First-principles data

r2SCAN run on orthorhombic PbICl (Pnma) finished: D_calc = 6.27 g/cc, energy above the lowest-energy combination of other phases = 14 meV per atom, atomization energy per atom = 2.86 eV atom⁻¹
r2SCAN run on GaCrSe3 (Pnma) finished: largest atom-resolved magnetic moment = 2.94 Bohr magnetons, magnetization = 0.00 T, magnetic energy difference ΔE = E_other − EFM (lowest-energy other order) = -3 meV per magnetic atom